Simulation summary

- hafnium zirconium rhenium silicide (HfZrRe2Si2) [#189]: GGA-PBE V/N 16.0 Å^3/atom
- GaAlAsSb [#156]: GGA-PBE V/N 27.1 Å^3/atom
- tungsten molybdenum oxide (WMoO6) [#99]: GGA-PBE V/N 14.4 Å^3/atom
- yttrium scandium nitride (YSc7N8) [#65]: GGA-PBEsol V/N 11.6 Å^3/atom